Simulation summary

When SrPtO3 (P6322) is calculated with MACE-MPA-0 (machine-learned potential), the isotropic shear modulus μ (Hill approximation) is 37.14 GPa, the isotropic Young's modulus in the Voigt–Reuss–Hill (VRH) scheme is 97.12 GPa, the elastic modulus C11 is 113.3 GPa, the elastic modulus C12 is 65.88 GPa, the elastic modulus C13 is 45.82 GPa and the elastic modulus C33 is 238.7 GPa.
We ran PET-MAD-S 1.6 (machine-learned potential) on La2Au6Si (P-3m1) and found that its isotropic shear modulus μ (Hill approximation) is 19.50 GPa, its isotropic Young's modulus in the Voigt–Reuss–Hill (VRH) scheme is 54.77 GPa, its elastic modulus C11 is 115.5 GPa, its elastic modulus C12 is 75.02 GPa, its elastic modulus C13 is 87.17 GPa and its elastic modulus C33 is 143.5 GPa.
We ran PET-OMat-S (machine-learned potential) on Cu4AgAl5 (P4/mmm) (same cell size and shape as Cu4NiAl5) and found that its isotropic shear modulus μ (Hill approximation) is 25.46 GPa, its isotropic Young's modulus in the Voigt–Reuss–Hill (VRH) scheme is 72.45 GPa, its elastic modulus C11 is 167.4 GPa, its elastic modulus C12 is 155.3 GPa, its elastic modulus C13 is 153.4 GPa and its elastic modulus C33 is 155.8 GPa.
We ran SevenNet-l3i5 (machine-learned potential) on ZrPt5Co2 (I4/mmm) and found that its isotropic shear modulus μ (Hill approximation) is 78.57 GPa, its isotropic Young's modulus in the Voigt–Reuss–Hill (VRH) scheme is 211.9 GPa, its elastic modulus C11 is 324.8 GPa, its elastic modulus C12 is 216.3 GPa, its elastic modulus C13 is 186.1 GPa and its elastic modulus C33 is 281.6 GPa.
We ran MACE-MPA-0 (machine-learned potential) on La2Ni2Ag (Cmmm) and found that its isotropic shear modulus μ (Hill approximation) is 19.07 GPa, its isotropic Young's modulus in the Voigt–Reuss–Hill (VRH) scheme is 51.17 GPa, its Poisson's ratio (Voigt–Reuss–Hill average) is 0.342, its longitudinal acoustic velocity (polycrystalline average) is 3.261 km s⁻¹, its transverse elastic wave velocity in the polycrystal is 1.599 km s⁻¹ and its θD^el is 189.7 K.
We ran PET-OMat-S (machine-learned potential) on Y2Pd2O5 (P42/m) and found that its isotropic shear modulus μ (Hill approximation) is 36.22 GPa, its isotropic Young's modulus in the Voigt–Reuss–Hill (VRH) scheme is 99.78 GPa, its elastic modulus C11 is 194.6 GPa, its elastic modulus C12 is 93.89 GPa, its elastic modulus C13 is 90.11 GPa and its elastic modulus C33 is 305.1 GPa.
We ran PBEsol on Mg4La4CdHg3In4 (P-43m) (same cell size and shape as Mg4La4Zn3CdIn4) (remark: doubtful: differences from other cells or methods may come from unequal k-meshes, smearings or other settings) and found that its isotropic shear modulus μ (Hill approximation) is 17.97 GPa, its isotropic Young's modulus in the Voigt–Reuss–Hill (VRH) scheme is 49.57 GPa, its elastic modulus C11 is 84.06 GPa, its elastic modulus C12 is 60.88 GPa and its elastic modulus C44 is 24.10 GPa.
We ran PET-OMat-S (machine-learned potential) on Gd3Pd3AlGa2 (Amm2) and found that its isotropic shear modulus μ (Hill approximation) is 25.76 GPa, its isotropic Young's modulus in the Voigt–Reuss–Hill (VRH) scheme is 70.29 GPa, its Poisson's ratio (Voigt–Reuss–Hill average) is 0.364, its longitudinal acoustic velocity (polycrystalline average) is 3.748 km s⁻¹, its transverse elastic wave velocity in the polycrystal is 1.732 km s⁻¹ and its θD^el is 212.0 K.
We ran PET-OMat-S (machine-learned potential) on HfZr2Ni4Ge2Si2 (Immm) and found that its isotropic shear modulus μ (Hill approximation) is 88.23 GPa, its isotropic Young's modulus in the Voigt–Reuss–Hill (VRH) scheme is 223.0 GPa, its Poisson's ratio (Voigt–Reuss–Hill average) is 0.264, its longitudinal acoustic velocity (polycrystalline average) is 5.793 km s⁻¹, its transverse elastic wave velocity in the polycrystal is 3.281 km s⁻¹ and its θD^el is 443.6 K.
We ran PET-OMat-S (machine-learned potential) on Co2Pd2Cu3 (Imm2) and found that its isotropic shear modulus μ (Hill approximation) is 60.16 GPa, its isotropic Young's modulus in the Voigt–Reuss–Hill (VRH) scheme is 160.2 GPa, its Poisson's ratio (Voigt–Reuss–Hill average) is 0.331, its longitudinal acoustic velocity (polycrystalline average) is 4.950 km s⁻¹, its transverse elastic wave velocity in the polycrystal is 2.486 km s⁻¹ and its θD^el is 355.7 K.
When CsGaCdCl6 (P312) is calculated with MACE-MPA-0 (machine-learned potential), the isotropic shear modulus μ (Hill approximation) is 6.28 GPa, the isotropic Young's modulus in the Voigt–Reuss–Hill (VRH) scheme is 16.49 GPa, the elastic modulus C11 is 32.02 GPa, the elastic modulus C12 is 16.37 GPa, the elastic modulus C13 is 7.54 GPa and the elastic modulus C33 is 16.96 GPa.
When RhCo2Pt2Al5 (P4/mmm) is calculated with MACE-MPA-0 (machine-learned potential), the isotropic shear modulus μ (Hill approximation) is 73.16 GPa, the isotropic Young's modulus in the Voigt–Reuss–Hill (VRH) scheme is 195.7 GPa, the elastic modulus C11 is 281.2 GPa, the elastic modulus C12 is 145.8 GPa, the elastic modulus C13 is 175.4 GPa and the elastic modulus C33 is 251.7 GPa.